First-principles data

An O atom (bonded to 2 Ga and 2 Zn; 2.77 Å from the defect) at an O vacancy holding one H (charge +1; as H on metal; the missing O was bonded to 1 In, 1 Ga and 1 Zn; nearest metals Zn at 1.7 Å, Ga at 2.0 Å, In at 2.6 Å, Ga at 3.1 Å and Ga at 3.2 Å) in non-crystalline In–Ga–Zn oxide with [In]:[Ga]:[Zn] = 1:3:2 was studied in LAK on r2SCAN geometries (remark: such values missed their lab check; a learned potential made the glass), where its ¹⁷O C_Q equals -2.00 MHz. An O atom (bonded to 4 In at 2.09 to 2.21 Å) in low-density non-crystalline InGaZnO4 (mass density 5.53 g/cm³) (quenched structure 7, no defects) was studied in r2SCAN meta-GGA (remark: such values missed their lab check; a learned potential made the glass), where its ¹⁷O C_Q equals -1.61 MHz and its electric-field-gradient (EFG) asymmetry η equals 0.48. Within r2SCAN with semicore states, an O atom (bonded to 2 In and 1 Ga at 1.79 to 2.21 Å) in non-crystalline In–Ga–Zn oxide with [In]:[Ga]:[Zn] = 1:2:1 (quenched structure 3, no defects) (remark: such values missed their lab check; a learned potential made the glass) is found to have a ¹⁷O C_Q of 3.96 MHz. An O atom (bonded to 1 In, 1 Ga and 1 Zn; 3.78 Å from the defect) at an O vacancy (charge +2; the missing O was bonded to 1 In and 3 Zn; nearest metals Zn at 2.2 Å, In at 2.3 Å, Zn at 2.5 Å, Zn at 2.5 Å and Zn at 3.4 Å) in non-crystalline In–Ga–Zn oxide with [In]:[Ga]:[Zn] = 3:1:2 was studied in r2SCAN meta-GGA (remark: such values missed their lab check; a learned potential made the glass), where its ¹⁷O C_Q equals 4.69 MHz and its electric-field-gradient (EFG) asymmetry η equals 0.32. Within LAK on r2SCAN geometries, an O atom (bonded to 2 In and 2 Ga; 3.92 Å from the defect) at interstitial H (charge -1; as a hydroxyl; nearest metals Ga at 2.4 Å, In at 2.5 Å, In at 2.8 Å, Ga at 2.9 Å and Ga at 3.0 Å) in amorphous In-Ga oxide (In:Ga = 1:2) (remark: such values missed their lab check; a learned potential made the glass; it may ionize in a larger cell; metals trap two of the electrons, and in HSE06 such forms are almost never as stable as charge +1) is found to have a ¹⁷O C_Q of -2.84 MHz. An O atom (bonded to 1 In and 2 Ga; 3.06 Å from the defect) at an O vacancy holding two H (charge +2; as one H on metal and a hydroxyl; the missing O was bonded to 2 In, 1 Ga and 1 Zn; nearest metals Ga at 1.9 Å, Zn at 2.4 Å, In at 2.7 Å, In at 3.0 Å and In at 3.7 Å) in non-crystalline In–Ga–Zn oxide with [In]:[Ga]:[Zn] = 3:2:1 was studied in HSE06 on r2SCAN geometries (remark: such values missed their lab check; a learned potential made the glass; the sign means little, as η is near 1), where its ¹⁷O C_Q equals 5.00 MHz. Within r2SCAN meta-GGA, an O atom (bonded to 1 In and 4 Zn; 3.81 Å from the defect) at an O vacancy holding two H (charge +2; as one H on metal and a hydroxyl; the missing O was bonded to 3 In and 1 Zn; nearest metals Zn at 1.9 Å, In at 2.2 Å, In at 2.2 Å, In at 2.7 Å and Zn at 3.3 Å) in amorphous In-Zn mixed oxide with a molar In-to-Zn ratio of 1:1 (remark: such values missed their lab check; a learned potential made the glass; the structure isn't a minimum in HSE06) is found to have a ¹⁷O C_Q of 2.06 MHz and an electric-field-gradient (EFG) asymmetry η of 0.35. Within HSE06 on r2SCAN geometries, an O atom (bonded to 1 In, 1 Ga and 2 Zn at 1.82 to 2.32 Å) in non-crystalline In–Ga–Zn oxide with [In]:[Ga]:[Zn] = 5:1:6 (quenched structure 1, no defects) (remark: such values missed their lab check; a learned potential made the glass) is found to have a ¹⁷O C_Q of -2.33 MHz. Within r2SCAN meta-GGA, an O atom (bonded to 4 In at 2.13 to 2.49 Å) in amorphous In2O3 (defect-free, quenched sample 1) (remark: such values missed their lab check; a learned potential made the glass) is found to have a ¹⁷O C_Q of 3.41 MHz and an electric-field-gradient (EFG) asymmetry η of 0.36. Within HSE06 on r2SCAN geometries, an O atom (bonded to 1 In, 1 Ga and 2 Zn at 1.85 to 2.30 Å) in amorphous In-Ga-Zn oxide (In:Ga:Zn = 5:1:3) (defect-free, quenched sample 2) (remark: such values missed their lab check; a learned potential made the glass) is found to have a ¹⁷O C_Q of 4.21 MHz. An O atom (bonded to 1 In and 3 Zn; 2.87 Å from the defect) at interstitial H (charge -1; as a hydroxyl; nearest metals Zn at 2.0 Å, Zn at 2.2 Å, Zn at 2.6 Å, In at 2.6 Å and Zn at 2.7 Å) in amorphous In-Zn mixed oxide with a molar In-to-Zn ratio of 1:3 was studied in LAK on r2SCAN geometries (remark: such values missed their lab check; a learned potential made the glass; it may ionize in a larger cell; metals trap two of the electrons, and in HSE06 such forms are almost never as stable as charge +1), where its ¹⁷O C_Q equals 2.96 MHz. An O atom (bonded to 1 In and 2 Ga; 2.90 Å from the defect) at interstitial H (charge +1; as a hydroxyl; nearest metals In at 2.6 Å, Ga at 2.8 Å, In at 2.8 Å, Ga at 3.0 Å and Ga at 3.0 Å) in amorphous In-Ga mixed oxide with a molar In-to-Ga ratio of 1:1 was studied in LAK on r2SCAN geometries (remark: such values missed their lab check; a learned potential made the glass), where its ¹⁷O C_Q equals 5.39 MHz. Within LAK on r2SCAN geometries, an O atom (bonded to 1 In and 2 Zn; 3.20 Å from the defect) at interstitial H (charge -1; as a hydroxyl; nearest metals Zn at 2.3 Å, In at 2.5 Å, In at 2.8 Å, Zn at 2.8 Å and Ga at 3.1 Å) in non-crystalline In–Ga–Zn oxide with [In]:[Ga]:[Zn] = 1:1:2 (remark: such values missed their lab check; a learned potential made the glass; it may ionize in a larger cell; metals trap two of the electrons, and in HSE06 such forms are almost never as stable as charge +1; includes a lasting rearrangement of the glass) is found to have a ¹⁷O C_Q of 2.59 MHz. Within LAK on r2SCAN geometries, an O atom (neighbours Zn at 2.03 Å (which has 4 O), In at 2.16 Å (5 O), In at 2.21 Å (5 O), In at 2.47 Å (6 O); 2.4 Å from the defect) at interstitial H (charge -1; as H on metal; nearest metals In at 1.8 Å, In at 1.9 Å, Zn at 2.9 Å, In at 3.0 Å and Zn at 3.4 Å) in amorphous In-Zn mixed oxide with a molar In-to-Zn ratio of 2:1 (remark: such values missed their lab check; a learned potential made the glass; usually not the lowest form at this charge; the sign means little, as η is near 1) is found to have a ¹⁷O C_Q of 2.64 MHz and an electric-field-gradient (EFG) asymmetry η of 0.85. An O atom (neighbours Zn at 1.96 Å (which has 5 O), In at 2.11 Å (6 O), In at 2.13 Å (3 O); 3.06 Å from the defect) at an O vacancy holding one H (charge -1; as H on metal; the missing O was bonded to 3 In and 1 Zn; nearest metals In at 1.7 Å, In at 2.0 Å, In at 2.3 Å, In at 3.5 Å and In at 3.9 Å) in amorphous In-Ga-Zn oxide (In:Ga:Zn = 10:1:1) was studied in HSE06 on r2SCAN geometries (remark: such values missed their lab check; a learned potential made the glass; it may ionize in a larger cell; metals trap two of the electrons, and in HSE06 such forms are almost never as stable as charge +1), where its ¹⁷O C_Q equals 4.76 MHz and its electric-field-gradient (EFG) asymmetry η equals 0.79. Within HSE06 on r2SCAN geometries, an O atom (bonded to 1 In, 1 Ga and 1 Zn at 1.80 to 2.13 Å) in amorphous In-Ga-Zn oxide (In:Ga:Zn = 2:2:1) (defect-free, quenched sample 6) (remark: such values missed their lab check; a learned potential made the glass) is found to have a ¹⁷O C_Q of 5.30 MHz. An O atom (bonded to 3 Ga; 2.50 Å from the defect) at an O vacancy holding one H (charge +1; as H on metal; the missing O was bonded to 3 Ga; nearest metals Ga at 1.8 Å, Ga at 2.0 Å, Ga at 2.3 Å, Ga at 3.3 Å and Zn at 3.4 Å) in amorphous Ga-Zn mixed oxide with a molar Ga-to-Zn ratio of 2:1 was studied in r2SCAN meta-GGA (remark: such values missed their lab check; a learned potential made the glass), where its ¹⁷O C_Q equals 5.46 MHz and its electric-field-gradient (EFG) asymmetry η equals 0.56. An O atom (bonded to 2 In and 2 Zn; 3.37 Å from the defect) at an O vacancy holding one H (charge +1; as H on metal; the missing O was bonded to 4 In; nearest metals In at 2.0 Å, In at 2.2 Å, In at 2.8 Å, In at 3.0 Å and In at 3.6 Å) in amorphous In-Zn mixed oxide with a molar In-to-Zn ratio of 5:1 was studied in r2SCAN meta-GGA (remark: such values missed their lab check; a learned potential made the glass), where its ¹⁷O C_Q equals -3.03 MHz and its electric-field-gradient (EFG) asymmetry η equals 0.82. Within LAK on r2SCAN geometries, an O atom (bonded to 1 In and 2 Ga; 3.65 Å from the defect) at interstitial H (charge -1; as a hydroxyl; nearest metals Ga at 2.4 Å, Zn at 2.6 Å, In at 2.8 Å, In at 2.9 Å and Ga at 3.2 Å) in amorphous In-Ga-Zn oxide (In:Ga:Zn = 1:4:1) (remark: such values missed their lab check; a learned potential made the glass; metals trap two of the electrons, and in HSE06 such forms are almost never as stable as charge +1) is found to have a ¹⁷O C_Q of 4.30 MHz. Within r2SCAN meta-GGA, an O atom (bonded to 2 In and 2 Zn; 3.20 Å from the defect) at an O vacancy holding one H (charge +1; as H on metal; the missing O was bonded to 2 In and 2 Zn; nearest metals Zn at 2.0 Å, In at 2.2 Å, In at 2.2 Å, Zn at 2.5 Å and Zn at 3.5 Å) in non-crystalline In–Ga–Zn oxide with [In]:[Ga]:[Zn] = 2:1:1 (remark: such values missed their lab check; a learned potential made the glass) is found to have a ¹⁷O C_Q of -3.97 MHz and an electric-field-gradient (EFG) asymmetry η of 0.34. Within r2SCAN with semicore states, an O atom (bonded to 1 In and 3 Zn at 1.96 to 2.35 Å) in non-crystalline In–Ga–Zn oxide with [In]:[Ga]:[Zn] = 4:1:1 (quenched structure 3, no defects) (remark: such values missed their lab check; a learned potential made the glass) is found to have a ¹⁷O C_Q of 1.74 MHz. An O atom (bonded to 1 In and 2 Ga; 3.71 Å from the defect) at an O vacancy (charge +2; the missing O was bonded to 1 In and 3 Ga; nearest metals In at 2.0 Å, Ga at 2.2 Å, Ga at 2.4 Å, Ga at 2.8 Å and Ga at 3.3 Å) in amorphous In-Ga mixed oxide with a molar In-to-Ga ratio of 1:5 was studied in r2SCAN meta-GGA (remark: such values missed their lab check; a learned potential made the glass; includes a lasting rearrangement of the glass), where its ¹⁷O C_Q equals 5.09 MHz and its electric-field-gradient (EFG) asymmetry η equals 0.12. Within r2SCAN meta-GGA, an O atom (bonded to 2 Ga and 2 Zn at 1.92 to 2.21 Å) in amorphous Ga-Zn mixed oxide with a molar Ga-to-Zn ratio of 1:1 (quenched structure 1, no defects) (remark: such values missed their lab check; a learned potential made the glass) is found to have a ¹⁷O C_Q of -2.71 MHz and an electric-field-gradient (EFG) asymmetry η of 0.46. Within LAK on r2SCAN geometries, an O atom (neighbours Ga at 1.90 Å (which has 3 O), In at 2.07 Å (5 O), In at 2.33 Å (6 O), In at 2.40 Å (5 O); 2.42 Å from the defect) at an O vacancy (charge 0; the missing O was bonded to 2 In and 1 Ga; nearest metals Ga at 1.6 Å, In at 1.8 Å, In at 1.9 Å, In at 3.1 Å and Ga at 3.3 Å) in non-crystalline In–Ga–Zn oxide with [In]:[Ga]:[Zn] = 4:2:3 (remark: such values missed their lab check; a learned potential made the glass) is found to have a ¹⁷O C_Q of 3.62 MHz and an electric-field-gradient (EFG) asymmetry η of 0.83.